Calculated properties

[DFT-r2SCAN] Ca2Ag3Au2 (C2/m): formation energy = -0.45 eV/atom
[r2SCAN+rVV10] Rb2Nd2PaS6 (C2/m): formation energy = -2.06 eV/atom
[r2SCAN+rVV10] (XeF2)(IF5) (I4/m): formation energy = -1.41 eV/atom
[DFT-r2SCAN] SrCmAtO6 (P-31c): formation energy = -1.81 eV/atom
[DFT-r2SCAN] NbNiP8 (P-31c): formation energy = -0.35 eV/atom
[DFT-r2SCAN] TaGa3 (Imm2): formation energy = -0.11 eV/atom
[DFT-r2SCAN] Sc3PdO (Cmcm): formation energy = -1.67 eV/atom
[DFT-r2SCAN] U2NpHfN4 (P2/m): formation energy = -1.65 eV/atom